Simulation summary

r2SCAN+rVV10 run on antipolar orthorhombic Pbca Hf0.5Zr0.5O2 with a scandium cation fraction of 6.25% and a compensating oxygen-vacancy concentration of 1.56% of O sites, coherent with the (001) plane of the polar phase at +1% biaxial strain, in its own most stable orientation, one SQS supercell (Hf15Zr15Sc2O63) finished: ECN of Sc = 6.3, average bond length of Sc = 2.149 Å, ECN of Hf = 6.8, average bond length of Hf = 2.137 Å, ECN of Zr = 6.7, average bond length of Zr = 2.149 Å